[DFT (r2SCAN)] monoclinic HfO2 [P21/c, #14], hydrogen-fluorine pair (H_i–F_O), on the O site with 3 Hf neighbours at a mean 2.08 Å, net spin 0 μB at charge +2 and 1 μB at charge +1 (remark: one charge is never the lowest (negative U); the pair isn't bound at some charges; such energies were too low in their lab check): vertical photoionization energy (electron release from charge +1) = 0.88 eV